Crystal  Symmetry  System  Method  Remark  Result
Hf2Zr4CB5  P3m1  -3% uniaxial strain along [0001], other dimensions held  GGA-PBEsol  -  near-Fermi-level density of states (DOS, window half-width ≈ 0.4 eV) 0.492 states/eV per atom; strain energy 11.61 meV/atom; uniaxial tensile stress (negative in compression) -8.592 GPa
ReMo2WS8  P3m1  +2% biaxial strain in the (0001) plane  PBE+D3(BJ)  doubtful: the average over energy may be far from the value at the Fermi level itself, and can even change the other way  near-Fermi-level density of states (DOS, window half-width ≈ 0.4 eV) 0.259 states/eV per atom
HfPt6Si6  P6/mmm  -  TPSS  doubtful  near-Fermi-level density of states (DOS, window half-width ≈ 0.4 eV) 0.457 states/eV per atom
Al5GaN5P  P3m1  -  DFT-LDA  -  near-Fermi-level density of states (DOS, window half-width ≈ 0.4 eV) 0.083 states/eV per atom